Within BLYP, Ca2HfO4 in I4/mmm is found to have an electron band mass of 0.48 m_e.